{"compound": "Zn(C2H5)2Cl* + RuCl3* → Ru(C2H5)Cl3* + Zn(C2H5)Cl* on Ru(0001)", "method": "harmonic transition-state theory on optB88-vdW//rev-vdW-DF2", "remark": "the same calculation in rev-vdW-DF2 missed its lab check on barriers; only an estimate, as no saddle converged; a reactant or product has no intact minimum", "common logarithm of the rate constant of the forward reaction in s⁻¹ per site, at 200 °C and unit coverages": 11.7, "common logarithm of the rate constant of the forward reaction in s⁻¹ per site, at 300 °C and unit coverages": 11.9, "common logarithm of the rate constant of the forward reaction in s⁻¹ per site, at 400 °C and unit coverages": 12.0}
{"compound": "H atom transfer from adsorbed CH3CCH to the Si-terminated CoSi2(111) surface, leaving CH3CC*", "method": "harmonic transition-state theory on RPBE//rev-vdW-DF2", "remark": "a much lower path may exist", "log10 k_fwd (s⁻¹) at 200 °C": -2.5, "log10 k_fwd (s⁻¹) at 300 °C": 0.3, "log10 k_fwd (s⁻¹) at 400 °C": 2.3, "log10(k_rev/s⁻¹) at 300 °C, per site at unit coverages": 5.5, "log10 γ at 300 °C, γ = reaction probability per gas-surface collision": -5.0}
{"compound": "CH2CC* → CHCC* + H* on Co/Si-terminated CoSi(100)", "method": "harmonic transition-state theory on RPBE//rev-vdW-DF2", "log10 k_fwd (s⁻¹) at 200 °C": 2.9, "log10 k_fwd (s⁻¹) at 300 °C": 4.6, "log10 k_fwd (s⁻¹) at 400 °C": 5.8, "log10(k_rev/s⁻¹) at 300 °C, per site at unit coverages": 7.4}
{"compound": "conversion of adsorbed CCHCHCHO and adsorbed oxygen into adsorbed CCHCCHO and adsorbed OH on Mo(321)", "method": "harmonic transition-state theory on rev-vdW-DF2", "remark": "this method missed its lab check on barriers", "common logarithm of the rate constant of the forward reaction in s⁻¹ per site, at 200 °C and unit coverages": -3.7, "common logarithm of the rate constant of the forward reaction in s⁻¹ per site, at 300 °C and unit coverages": -0.8, "common logarithm of the rate constant of the forward reaction in s⁻¹ per site, at 400 °C and unit coverages": 1.3, "log10(k_rev/s⁻¹) at 300 °C, per site at unit coverages": 1.7}